First-principles data

Crystal; Symmetry; Functional; Result
Cd2Hg3SeTe4; C2, monoclinic; Stillinger-Weber (force field); "GH 17.61 GPa; isotropic Young's modulus in the Voigt–Reuss–Hill (VRH) scheme 46.65 GPa; highest zone-center phonon frequency of the computed cell 224.3 cm^-1; formation energy referenced to the I-4 phases of Cd5SeTe4 and Hg5SeTe4 -3.287 meV per atom; Poisson's ratio from the Hill-averaged bulk and shear moduli 0.324; polycrystalline longitudinal elastic wave velocity vl 3.062 km/s"
HfZrAsP; P-3m1; MACE-MPA-0 (machine-learned potential); "GH 86.60 GPa; isotropic Young's modulus in the Voigt–Reuss–Hill (VRH) scheme 213.3 GPa; elastic stiffness coefficient c11 216.8 GPa; elastic stiffness coefficient c12 66.20 GPa; elastic stiffness coefficient c13 98.63 GPa; elastic stiffness coefficient c33 239.8 GPa"
Ta2AgAl3; P63/mmc, hexagonal; SevenNet-0 (machine-learned potential); "GH 43.92 GPa; isotropic Young's modulus in the Voigt–Reuss–Hill (VRH) scheme 119.1 GPa; elastic stiffness coefficient c11 211.9 GPa; elastic stiffness coefficient c12 87.98 GPa; elastic stiffness coefficient c13 101.6 GPa; elastic stiffness coefficient c33 239.4 GPa"
CoAl3; P63/mmc, hexagonal; MEAM (force field); "GH 40.52 GPa; isotropic Young's modulus in the Voigt–Reuss–Hill (VRH) scheme 107.6 GPa; elastic stiffness coefficient c11 170.9 GPa; elastic stiffness coefficient c12 108.2 GPa; elastic stiffness coefficient c13 44.81 GPa; elastic stiffness coefficient c33 201.3 GPa"
MgAu4CuAl2; R-3m, rhombohedral; PET-OMAD-S (machine-learned potential); "GH 22.30 GPa; isotropic Young's modulus in the Voigt–Reuss–Hill (VRH) scheme 63.02 GPa; elastic stiffness coefficient c11 180.0 GPa; elastic stiffness coefficient c12 103.4 GPa; elastic stiffness coefficient c13 85.89 GPa; elastic stiffness coefficient c33 177.0 GPa"
InCu3Au4Sn4; C2/m, monoclinic; PET-OMat-S (machine-learned potential); "GH 15.10 GPa; isotropic Young's modulus in the Voigt–Reuss–Hill (VRH) scheme 42.48 GPa; Poisson's ratio from the Hill-averaged bulk and shear moduli 0.407; polycrystalline longitudinal elastic wave velocity vl 2.973 km/s; speed of sound (shear waves, polycrystal) 1.179 km/s; elastic Debye temperature θD 146.6 K"
Ga5Al2Sb7; I-4m2, tetragonal; DFT (PBEsol); "GH 30.66 GPa; isotropic Young's modulus in the Voigt–Reuss–Hill (VRH) scheme 76.92 GPa; elastic stiffness coefficient c11 98.63 GPa; elastic stiffness coefficient c12 20.02 GPa"
Au3Ag2In2; P-1; PET-MAD-S 1.6 (machine-learned potential); "GH 9.80 GPa; isotropic Young's modulus in the Voigt–Reuss–Hill (VRH) scheme 28.26 GPa; Poisson's ratio from the Hill-averaged bulk and shear moduli 0.442; polycrystalline longitudinal elastic wave velocity vl 2.688 km/s; speed of sound (shear waves, polycrystal) 0.865 km/s; elastic Debye temperature θD 110.3 K"